Calculations on Ca2Ag7AuP4 (Pm) with HSE (remark: doubtful: it includes the strain energy of another functional's geometry) yield a formation energy referenced to the P42/mnm phases of CaAg₄P₂ and CaAu₄P₂ of -4.540 meV atom⁻¹.